Computed values

We ran DFT (PBEsol) on In$_2$GaN$_2$As in Imm2 and found that its atomic volume is 18 A^3/atom.